DFT-r2SCAN predicts that BaSn2 in P-3m1 has a bulk modulus B of 37 GPa.
DFT-r2SCAN predicts that orthorhombic La$_{2}$Al$_{2}$Si in Cmcm, No. 63 has a bulk modulus B of 67 GPa.
DFT-r2SCAN gives orthorhombic ScCoIn$_{2}$ in Cmcm, No. 63 (spin-unpolarized) a bulk modulus B of 91 GPa.
DFT-PBE gives Tm2AlSi2 in Immm a bulk modulus B of 92 GPa.
r2SCAN+rVV10 gives ThSeS in P-62m a bulk modulus B of 104 GPa.
DFT-PBE gives hexagonal Al$_{3}$BC in P6$_{3}$/mmc, No. 194 a bulk modulus B of 143 GPa.
DFT-r2SCAN gives Ba9P4Br6 in C2/m a bulk modulus B of 22 GPa.
r2SCAN+rVV10 predicts that monoclinic KFeS$_{2}$ in C2/c, No. 15 has a bulk modulus B of 24 GPa.